First-principles data

formula	symmetry	system	theory	result
CdMg2O3	P-3m1	-	DFT (r2SCAN)	mass density 5.51 g/cm³; E_hull (compound itself excluded from the hull) 56 meV per atom; cohesive energy Ec 4.52 eV atom⁻¹
Ga6Fe6Li	Immm	-	DFT (r2SCAN)	mass density 6.98 g/cm³; E_hull (compound itself excluded from the hull) -16 meV per atom; cohesive energy Ec 3.76 eV atom⁻¹; density of states at the Fermi energy 0.31 per eV per atom
AlGa2InO6	C2/c	-	r2SCAN+rVV10	mass density 5.73 g/cm³; E_hull (compound itself excluded from the hull) 43 meV per atom; cohesive energy Ec 5.31 eV atom⁻¹
orthorhombic ZnGeN2	Pna21	no spin	DFT (r2SCAN)	mass density 6.07 g/cm³; cohesive energy Ec 4.07 eV atom⁻¹
Al4Ga2O9	C2/m	-	DFT (r2SCAN)	mass density 4.48 g/cm³; E_hull (compound itself excluded from the hull) 10 meV per atom; cohesive energy Ec 5.93 eV atom⁻¹
AlTa3N	Cmcm	-	DFT (r2SCAN)	mass density 13.44 g/cm³; E_hull (compound itself excluded from the hull) 74 meV per atom; cohesive energy Ec 7.14 eV atom⁻¹; density of states at the Fermi energy 0.42 per eV per atom
ZrSc2N3	Immm	-	DFT (r2SCAN)	mass density 5.33 g/cm³; E_hull (compound itself excluded from the hull) -1 meV per atom; cohesive energy Ec 6.83 eV atom⁻¹; density of states at the Fermi energy 0.19 per eV per atom
ReZr5Ba24O36	P-3	-	DFT (r2SCAN)	mass density 6.22 g/cm³; E_hull (compound itself excluded from the hull) 53 meV per atom; cohesive energy Ec 5.85 eV atom⁻¹
Pb3Zr5	P63/mcm	-	r2SCAN+rVV10	mass density 9.58 g/cm³; E_hull (compound itself excluded from the hull) -14 meV per atom; cohesive energy Ec 5.30 eV atom⁻¹; density of states at the Fermi energy 0.54 per eV per atom
ZnPrGe	P63/mmc	-	DFT (r2SCAN)	mass density 6.94 g/cm³; E_hull (compound itself excluded from the hull) -86 meV per atom; density of states at the Fermi energy 0.35 per eV per atom
Be3Ta2	P-3m1	-	DFT (r2SCAN)	mass density 10.53 g/cm³; E_hull (compound itself excluded from the hull) 67 meV per atom; cohesive energy Ec 5.63 eV atom⁻¹; density of states at the Fermi energy 0.54 per eV per atom
ZnTi2N	Cmcm	-	r2SCAN+rVV10	mass density 5.82 g/cm³; E_hull (compound itself excluded from the hull) -7 meV per atom; cohesive energy Ec 5.29 eV atom⁻¹; density of states at the Fermi energy 0.52 per eV per atom
Os2KO6	P-1	-	r2SCAN+rVV10	mass density 7.85 g/cm³; E_hull (compound itself excluded from the hull) -36 meV per atom; cohesive energy Ec 5.28 eV atom⁻¹; density of states at the Fermi energy 0.27 per eV per atom
Pd2LaLi3	C2/m	-	DFT (r2SCAN)	mass density 5.49 g/cm³; E_hull (compound itself excluded from the hull) 5 meV per atom; cohesive energy Ec 3.27 eV atom⁻¹; density of states at the Fermi energy 0.39 per eV per atom
ZnBaSbF	P4/nmm	-	DFT (r2SCAN)	mass density 5.89 g/cm³; E_hull (compound itself excluded from the hull) -21 meV per atom; cohesive energy Ec 3.73 eV atom⁻¹
Be2MgSe3	Cc	-	r2SCAN+rVV10	mass density 3.91 g/cm³; E_hull (compound itself excluded from the hull) 56 meV per atom; cohesive energy Ec 4.01 eV atom⁻¹